Computed values

GGA-PBEsol run on B20 CoGe (P213), +3.6% shear strain between [001] and [110] finished: energy difference ΔE with respect to the unstrained lattice = 4.655 meV atom⁻¹, shear component of the stress tensor = 3.441 GPa
DFT-LDA run on Cu2InGaO4 (P2/m, No. 10), -2% [100] uniaxial strain finished: a-axis length = 5.306 Å, unit-cell parameter b = 3.123 Å, lattice constant c = 5.975 Å, density = 6.610 g/cm3, mean nearest-neighbour distance = 1.870 Å, shortest In nearest-neighbour distance = 2.132 Å
SevenNet-l3i5 (machine-learned potential) run on ordered Sn0.2Si0.3Ge0.5 (I-4m2, No. 119) finished: lowest q = 0 optical phonon frequency ν_opt (minus sign if imaginary) = 45.54 cm⁻¹
GGA-PBEsol run on PtLi3Sn4 (P2/m, No. 10) finished: formation enthalpy = -0.28 eV atom⁻¹
MS2 run on InAl5As6 (P3m1, No. 156), shear strain of +3.6% between the [1-100] and [11-20] directions finished: computed electronic band gap = 0.96 eV
DFT-LDA run on ordered Cd0.75Zn0.25Se (Pm, No. 6), +1.6% [100] uniaxial strain finished: cell volume per atom = 26.2 Å³ per atom
r²SCAN+D3(BJ) run on AgAlSSe (R3m, No. 160), biaxially strained by -1.5% in the (0001) plane finished: computed minimum vertical band gap = 0.418 eV
r²SCAN run on NaI (Fm-3m) finished: a-axis length = 6.451 Å, density = 3.709 g/cm3, mean nearest-neighbour distance = 3.225 Å [experiment: a = 6.475 Å (rock salt), density = 3.67 g/cm³ (undoped)]